DFT results

HSE06 on r²SCAN geometries gives an O atom (bonded to 1 In, 1 Ga and 1 Zn at 1.82 to 2.05 Å) in a-InGaZnO4 obtained at a quenching rate of 3 K ps⁻¹ (defect-free, melt-quenched sample 8) (remark: such values missed their lab check; a learned potential made the glass) a nuclear quadrupole coupling constant C_Q of ¹⁷O of 5.85 MHz.